First-principles data

* GeSb2SeTe3, two-dimensional crystal: HSE06@PBE calculated band gap 0.52 eV